We ran r²SCAN on MnNaTe2 [#149] and found that its atomic volume is 26.9 Å3/atom. As measured, CuGeO3 (Pmma) has a density of 5.1 g/cm³ (300 K). When copper germanate [#14] is calculated with r²SCAN, the ρ is 5.99 g/cm^3, the energy relative to competing phases is 80 meV per atom and the cohesive energy of the solid is 4.58 eV per atom. When Ni2Cs7Cl11 [#12] is calculated with r2SCAN+U, the ρ is 3.63 g/cm^3. We ran HSE on K2AgVSe4 [Fddd] and found that its calculated bandgap energy is 1.45 eV. When Ru5MoH2 [#8] is calculated with GGA-PBE, the formation energy is 0.00 eV per atom. We ran GGA-PBE on lanthanum oxyselenide [#164] and found that its ρ is 6.17 g/cm^3, its energy relative to competing phases is -102 meV per atom and its cohesive energy of the solid is 6.56 eV per atom. When Al2Yb3O5F2 [#139] is calculated with HSE, the calculated bandgap energy is 2.09 eV. We ran r²SCAN on MnZnO2 [#33] and found that its atomic volume is 12.4 Å3/atom. We ran r2SCAN+U on Y2CoMnO6 [P21/c] and found that its ρ is 5.86 g/cm^3. When YNaK2P2 [#115] is calculated with r²SCAN, the formation energy is -0.85 eV per atom. When NiScLuSi2 [#12] is calculated with r²SCAN, the ρ is 6.62 g/cm^3, the energy relative to competing phases is 15 meV per atom, the cohesive energy of the solid is 5.34 eV per atom and the total density of states (TDOS) at EF is 0.41 per eV per atom. When Fe4Ta2O9 [C2] is calculated with r2SCAN+U, the maximum magnetic moment on an individual atom is 3.45 μ_B, the saturation magnetic polarisation Js is 0.00 T and the FM stabilisation energy against the most favourable competing order is -12 meV per magnetic atom.